Simulation summary

Bi1 Sb2 Sc1 Se6, isolated sheet by r²SCAN+rVV10 (remark: doubtful) → ionization energy 5.6 eV
CoTeI [C2/m], sheet, 3 layers by HSEsol → ionization energy 5.3 eV
Mo1 O6 Sn2 [P4$_2$/mnm, #136], (001) face, slab thickness = 9.7 Å by HSE06 (remark: doubtful: this k-mesh is coarse for a metal) → ionization energy 6.6 eV
S1 Se5 Zr3 [P31m, #157], isolated sheet, thickness 1 layer by HSE06+D3 → ionization energy 6.3 eV
tetragonal YOCl [P4/nmm], (100) surface, 9.7 Å film by r2SCAN → ionization energy 6.2 eV
Sb2 Sr2 Te1 [I4/mmm, #139], (101) face, slab thickness = 8.3 Å by r2SCAN → ionization energy 2.8 eV
CsMo3S3 [P63/m], (0001) surface, 8.8 Å film by HSE06 → ionization energy 4.1 eV
Ga3 In1 N4 [I-42m, #121], (100) face, slab thickness = 6.9 Å by HSE06 → ionization energy 5.4 eV
Al2 Ga2 In1 P5 [I-4m2, #119], (100) face, slab thickness = 5.9 Å by r²SCAN+D3(BJ) → ionization energy 5.5 eV
Ca2MgSbBi [Cmc21], (100) surface, 9.4 Å film by PBEsol → ionization energy 3.8 eV
CuF$_3$ (copper(III) fluoride), Br dopant on a F site (BrF) in a sheet, 1 of 24 replaced by r²SCAN+D4 (remark: doubtful) → ionization energy 9.3 eV
Bi1 Sb1 Sn1 Te4, neutral Sn antisite on the Sb site (SnSb) in a sheet, supercell size: 28 atoms by HSE06 (remark: doubtful) → ionization energy 5.1 eV
Cs2 Po5 [C2/m, #12], (001) face, slab thickness = 15.9 Å by PBEsol → ionization energy 3.2 eV
MoO2Cl2, sheet by r2SCAN → ionization energy 8.5 eV
Cu$_2$GeS$_3$ (copper germanium sulfide) [Imm2, #44], (010) face, slab thickness = 16.5 Å by HSE06 → ionization energy 5.3 eV
RbHg2InTe4 [I222], (010) surface, 8.8 Å film by PBEsol → ionization energy 5.5 eV
Mg$_2$SiO$_4$ (magnesium orthosilicate) [Fddd, #70], (010) face, slab thickness = 9.3 Å by HSE06 → ionization energy 8.6 eV
Ag1 Ba1 P1 [P6$_3$/mmc, #194], (11-20) face, slab thickness = 4.4 Å by PBEsol → ionization energy 3.3 eV
Ag2 Ge1 Hg1 S1 Se3 [Cm, #8], (010) face, slab thickness = 8.3 Å by HISS → ionization energy 6.8 eV
Cs2OsO2F4 [C2/m], (010) surface, 12.6 Å film by PBEsol → ionization energy 4.7 eV
InClBr2 [C2], sheet, 2 layers by HSE06+D3 → ionization energy 8.3 eV
Hf1 Pt2 S3 Se3 [Cm, #8], isolated sheet, 3 ML by HSE03 (remark: doubtful) → ionization energy 5.9 eV
Al3 In1 P3 Sb1 [R3m, #160], (11-20) face, slab thickness = 8.1 Å by HSEsol → ionization energy 5.6 eV
In1 O3 Sb1, Ge dopant on an In site (GeIn) in a sheet, 1 of 6 replaced by sX-LDA → ionization energy 3.5 eV
Hg2Zn3S5 [Imm2], (100) surface, 3.9 Å film by r²SCAN+rVV10 → ionization energy 6.2 eV
BaMoO$_4$ (barium molybdate) [P2$_1$/m, #11], (001) face, slab thickness = 14.9 Å by r2SCAN → ionization energy 6.0 eV
C3 Ge1 Si4 [Pmc2$_1$, #26], (110) face, slab thickness = 8.6 Å by HSE06 → ionization energy 5.6 eV
C1 Ge1 Si2 [Fmm2, #42], (100) face, slab thickness = 5.2 Å by PBEsol → ionization energy 4.9 eV
CaWO$_4$ (calcium tungstate) [P2/c, #13], (010) face, slab thickness = 5.8 Å by HSE12+SOC → ionization energy 9.0 eV
Cd1 Pb2 S1 Se2 [I4mm, #107], (100) face, slab thickness = 8.4 Å by PBEsol → ionization energy 4.8 eV
Ca1 La2 O6 Zr1 [P2$_1$/c, #14], (010) face, slab thickness = 12.0 Å by SG4 → ionization energy 5.2 eV
NaO [P63/mmc], (11-20) surface, 5.5 Å film by PBEsol → ionization energy 3.1 eV